Formula, Space group, Method, Result
U3NbSb5, P63/mcm, r2SCAN+rVV10, nearest-neighbour Nb–Sb distance 2.89 Å; closest Sb–Sb contact distance 3.06 Å; nearest-neighbour U–Sb distance 3.14 Å
Ba2Pd2Sn, Fdd2, DFT (r2SCAN), formation enthalpy -0.76 eV atom⁻¹
monoclinic TiCaRbCl6, C2/c, r2SCAN+U+rVV10, energy above the convex hull 32 meV per atom; D_calc 2.33 g/cc
Ce6PuMg2, C2/m, DFT (r2SCAN), Pu 5f orbital occupancy per atom 6.1; EF-referenced center of mass of the occupied Pu 5f partial DOS -1.03 eV
triclinic BaAs2F12, P1, r2SCAN+rVV10, calculated energy gap 6.42 eV
monoclinic Ti5ZrN6, C2/m, DFT (r2SCAN), interband imaginary permittivity ε″ at 3 eV 2.0; interband imaginary permittivity ε″ at 5 eV 6.5
tetragonal ZnAg2GeTe4, I-42m, r2SCAN+rVV10, zz component of the Ag electric-field-gradient tensor in its principal axis system -3.64 ×10²¹ V/m²; Ag-site field-gradient asymmetry parameter 0.00; zz component of the Zn electric-field-gradient tensor in its principal axis system 1.44 ×10²¹ V/m²; Zn-site field-gradient asymmetry parameter 0.00; absolute value of eQV_zz/h at the zinc nucleus 4.25 MHz; highest nuclear quadrupole resonance frequency of zinc 1.27 MHz
Rb2GeP2, Ibam, r2SCAN+rVV10, Rb 4p orbital occupancy per atom 6.0; band center ε_4p − E_VBM of occupied Rb states -11.86 eV; Ge 4s orbital occupancy per atom 1.3; band center ε_4s − E_VBM of occupied Ge states -9.38 eV; Ge 4p orbital occupancy per atom 2.5; P 3p orbital occupancy per atom 4.1
Cr4RhPd, F-43m, DFT (r2SCAN), maximum integrated spin magnetization within an atomic sphere 2.44 μ_B; stabilization energy of the best altermagnetic state over the best competing magnetic state -13 meV per magnetic atom
hexagonal Al2NiY6, P-62m, DFT (r2SCAN), dip position in the reflection spectrum 620 nm; reflectance R(λ_dip) 45 %
Sr10Fe10O27, Pmm2, r2SCAN+U, average volume per atom 12.3 Å^3/atom
cubic SnPu3C, Pm-3m, DFT (r2SCAN), "unsigned on-site spin magnetic moment (Pu, w/ SOC) 4.30 μ_B; unsigned on-site spin magnetic moment (Sn, w/ SOC) 0.26 μ_B; unsigned on-site spin magnetic moment (C, w/ SOC) 0.43 μ_B; spin contribution to the total magnetic moment with SOC 15.44 μB per formula unit"